DFT results

With rVV10, we obtain for MoReS$_{4}$ in Cm a formation energy of -0.70 eV/atom. Calculations on Ti$_{6}$CuGa$_{2}$ in P$\bar{6}$2m with DFT-LDA (remark: doubtful: it includes the strain energy of another functional's geometry) yield a formation energy of -0.27 eV/atom. Calculations on Mg5Ta4 in I4/mmm with SG4 yield a formation energy of 0.19 eV/atom. Calculations on BaCu$_{2}$InSe$_{3}$S in Cm with MACE-MPA-0 (machine-learned potential) yield a formation energy of -0.73 eV/atom. Calculations on ScZrRu$_{2}$ in Fm$\bar{3}$m with SevenNet-0 (machine-learned potential) yield a formation energy of -0.66 eV/atom. With MACE-MPA-0+D3(BJ) (machine-learned potential), we obtain for MgSn$_{3}$O$_{4}$ in C2/m a formation energy of -1.71 eV/atom. Calculations on Ti$_{8}$Co$_{3}$Ni in C2/m with r2SCAN meta-GGA yield a formation energy of -0.28 eV/atom. Calculations on Co2NiIr2Al5 in Cm with MACE-MPA-0 (machine-learned potential) yield a formation energy of -0.74 eV/atom. Calculations on VRh in Cmmm with PET-OMat-S (machine-learned potential) yield a formation energy of -0.37 eV/atom. With r²SCAN+rVV10, we obtain for Ag$_{2}$RhBr$_{6}$ in P$\bar{3}$1m (remark: doubtful: it includes the strain energy of another functional's geometry) a formation energy of -0.64 eV/atom. With GGA-PBEsol, we obtain for Mn$_{6}$SiGeC$_{2}$ in I$\bar{4}$2m (remark: doubtful) a formation energy of -0.27 eV/atom. With HSE06 hybrid DFT, we obtain for Ti$_{10}$B$_{3}$C$_{3}$Si$_{4}$ in P2/m (remark: doubtful: it includes the strain energy of another functional's geometry) a formation energy of -0.76 eV/atom. With BEEF-vdW, we obtain for Rh5Pt2 in I4/mmm (remark: doubtful: it includes the strain energy of another functional's geometry) a formation energy of 0.01 eV/atom. With r2SCAN meta-GGA, we obtain for Ta5WTiC7 in R3m a formation energy of -0.66 eV/atom. Calculations on RaGa$_{2}$Br$_{6}$ in R3 with PET-MAD-S 1.6+D3(BJ) (machine-learned potential) yield a formation energy of -1.53 eV/atom. With r²SCAN+SOC, we obtain for ScHf$_{4}$Rh$_{5}$ in P4/mmm (remark: doubtful: it includes the strain energy of another functional's geometry) a formation energy of -0.93 eV/atom.